First-principles data

Task: estimate the r²SCAN result for ZnGeO3 (P-1, No. 2).
Answer: lowest optical phonon frequency at Γ (imaginary shown as negative) 71.93 cm-1, direction-averaged optical dielectric constant 3.118 and long-wavelength index of refraction (isotropic average) 1.766